First-principles data

## amorphous In-Zn oxide (In:Zn = 2:1), In atom (bonded to 6 O; 3.86 Å from the defect) at interstitial H (charge -1; as H on metal; nearest metals Zn at 1.6 Å, In at 2.1 Å, In at 3.1 Å, In at 3.6 Å and Zn at 3.6 Å)
HSE06 on r2SCAN geometries results
remark: such values missed their lab check, which had only other elements; a learned potential made the glass; usually not the lowest form at this charge
quadrupole coupling C_Q of ¹¹⁵In: -282 MHz

## amorphous In-Ga-Zn oxide (In:Ga:Zn = 4:1:1), In atom (bonded to 6 O at 2.07 to 2.28 Å), defect-free, quenched sample 1
r2SCAN with semicore states results
remark: such values missed their lab check, which had only other elements; a learned potential made the glass
quadrupole coupling C_Q of ¹¹⁵In: 134 MHz

## amorphous mixed oxide of indium, gallium and zinc in the atomic proportions 10:1:1, In atom (bonded to 5 O; 2.14 Å from the defect) at an O vacancy (charge +2; the missing O was bonded to 4 In; nearest metals In at 2.1 Å, In at 2.4 Å, In at 2.6 Å, In at 2.6 Å and Zn at 3.4 Å)
HSE06 on r2SCAN geometries results
remark: such values missed their lab check, which had only other elements; a learned potential made the glass
quadrupole coupling C_Q of ¹¹⁵In: 205 MHz

## amorphous In-Ga-Zn oxide (In:Ga:Zn = 3:2:1), In atom (bonded to 6 O; 2.06 Å from the defect) at an O vacancy (charge +2; the missing O was bonded to 3 In and 1 Ga; nearest metals In at 2.1 Å, In at 2.5 Å, In at 2.5 Å, Ga at 2.8 Å and Ga at 3.7 Å)
HSE06 on r2SCAN geometries results
remark: such values missed their lab check, which had only other elements; a learned potential made the glass
quadrupole coupling C_Q of ¹¹⁵In: -251 MHz

## amorphous mixed oxide of indium, gallium and zinc in the atomic proportions 3:1:2, In atom (bonded to 5 O; 3.00 Å from the defect) at interstitial H (charge -1; as a hydroxyl; nearest metals Zn at 2.3 Å, In at 2.4 Å, In at 2.7 Å, In at 2.8 Å and In at 3.0 Å)
LAK on r2SCAN geometries results
remark: such values missed their lab check, which had only other elements; a learned potential made the glass; metals trap two of the electrons, and in HSE06 such forms are almost never as stable as charge +1; includes a lasting rearrangement of the glass; the sign means little, as η is near 1
quadrupole coupling C_Q of ¹¹⁵In: 222 MHz

## amorphous In-Ga-Zn oxide (In:Ga:Zn = 1:2:1), In atom (bonded to 5 O; 3.81 Å from the defect) at an O vacancy (charge +2; the missing O was bonded to 2 Ga and 1 Zn; nearest metals Zn at 2.2 Å, Ga at 2.3 Å, Ga at 2.3 Å, Ga at 3.0 Å and Ga at 3.2 Å)
DFT-r2SCAN results
remark: such values missed their lab check, which had only other elements; a learned potential made the glass; the sign means little, as η is near 1
quadrupole coupling C_Q of ¹¹⁵In: -267 MHz
field-gradient asymmetry η: 0.97

## am-InGaZnO₄, In atom (bonded to 5 O; 2.72 Å from the defect) at an O vacancy holding one H (charge +1; as H on metal; the missing O was bonded to 2 In and 1 Ga; nearest metals Ga at 1.9 Å, In at 2.1 Å, In at 2.7 Å, In at 3.5 Å and In at 3.6 Å)
LAK on r2SCAN geometries results
remark: such values missed their lab check, which had only other elements; a learned potential made the glass
quadrupole coupling C_Q of ¹¹⁵In: -274 MHz

## amorphous In-Ga-Zn oxide (In:Ga:Zn = 2:1:1), In atom (bonded to 5 O; 3.91 Å from the defect) at interstitial H (charge -1; as a hydroxyl; nearest metals In at 2.8 Å, In at 2.8 Å, In at 2.9 Å, In at 3.0 Å and In at 3.1 Å)
HSE06 on r2SCAN geometries results
remark: such values missed their lab check, which had only other elements; a learned potential made the glass; it may ionize in a larger cell; metals trap two of the electrons, and in HSE06 such forms are almost never as stable as charge +1; includes a lasting rearrangement of the glass
quadrupole coupling C_Q of ¹¹⁵In: 210 MHz

## amorphous In-Zn-O with In:Zn = 5:1, In atom (bonded to 6 O; to 5 O without the defect; 2.99 Å from the defect) at interstitial H (charge -1; as a hydroxyl; nearest metals In at 2.4 Å, In at 2.6 Å, In at 2.6 Å, In at 2.9 Å and In at 3.0 Å)
LAK on r2SCAN geometries results
remark: such values missed their lab check, which had only other elements; a learned potential made the glass; it may ionize in a larger cell; metals trap two of the electrons, and in HSE06 such forms are almost never as stable as charge +1; includes a lasting rearrangement of the glass; the sign means little, as η is near 1
quadrupole coupling C_Q of ¹¹⁵In: -65 MHz

## amorphous mixed oxide of indium, gallium and zinc in the atomic proportions 5:1:3, In atom (bonded to 6 O at 2.09 to 2.26 Å), no defects, quench #1
r2SCAN with semicore states results
remark: such values missed their lab check, which had only other elements; a learned potential made the glass
quadrupole coupling C_Q of ¹¹⁵In: 137 MHz

## amorphous mixed oxide of indium, gallium and zinc in the atomic proportions 2:2:1, In atom (bonded to 6 O at 2.05 to 2.55 Å), no defects, quench #3
HSE06 on r2SCAN geometries results
remark: such values missed their lab check, which had only other elements; a learned potential made the glass
quadrupole coupling C_Q of ¹¹⁵In: -265 MHz

## amorphous In-Ga-O with In:Ga = 1:2, In atom (bonded to 6 O at 2.12 to 2.29 Å), no defects, quench #2
LAK on r2SCAN geometries results
remark: such values missed their lab check, which had only other elements; a learned potential made the glass
quadrupole coupling C_Q of ¹¹⁵In: 195 MHz

## amorphous mixed oxide of indium, gallium and zinc in the atomic proportions 3:1:1, In atom (bonded to 6 O; 3.46 Å from the defect) at an O vacancy holding one H (charge -1; as H on metal; the missing O was bonded to 3 In and 1 Ga; nearest metals Ga at 1.7 Å, In at 2.4 Å, In at 2.6 Å, In at 2.9 Å and In at 3.4 Å)
DFT-r2SCAN results
remark: such values missed their lab check, which had only other elements; a learned potential made the glass; it may ionize in a larger cell; metals trap two of the electrons, and in HSE06 such forms are almost never as stable as charge +1; includes a lasting rearrangement of the glass
quadrupole coupling C_Q of ¹¹⁵In: 189 MHz
field-gradient asymmetry η: 0.79

## amorphous In-Zn-O with In:Zn = 1:1, In atom (bonded to 5 O at 2.09 to 2.28 Å), no defects, quench #2
HSE06 on r2SCAN geometries results
remark: such values missed their lab check, which had only other elements; a learned potential made the glass
quadrupole coupling C_Q of ¹¹⁵In: 256 MHz

## amorphous mixed oxide of indium, gallium and zinc in the atomic proportions 5:1:6, In atom (bonded to 6 O; to 5 O without the defect; 2.49 Å from the defect) at interstitial H (charge -1; as a hydroxyl; nearest metals In at 2.5 Å, In at 2.6 Å, Zn at 2.6 Å, Zn at 2.7 Å and In at 2.9 Å)
DFT-r2SCAN results
remark: such values missed their lab check, which had only other elements; a learned potential made the glass; it may ionize in a larger cell; metals trap two of the electrons, and in HSE06 such forms are almost never as stable as charge +1; includes a lasting rearrangement of the glass
quadrupole coupling C_Q of ¹¹⁵In: 153 MHz
field-gradient asymmetry η: 0.80

## amorphous In-Ga-O with In:Ga = 3:1, In atom (bonded to 6 O at 2.08 to 2.37 Å) (the lower in coupling of 2 such), no defects, quench #3
DFT-r2SCAN results
remark: such values missed their lab check, which had only other elements; a learned potential made the glass; the sign means little, as η is near 1
quadrupole coupling C_Q of ¹¹⁵In: 147 MHz
field-gradient asymmetry η: 0.98